DFT results

r2SCAN predicts that the (110) surface plane of CdAg2GeSe2Te2 [Fmm2] (15.3 Å thick film) has a surface energy σ of 0.33 J/m².
r2SCAN predicts that Rb2HOBr [P21/m] has a computed smallest valence-to-conduction band gap at the same k-point of 4.069 eV.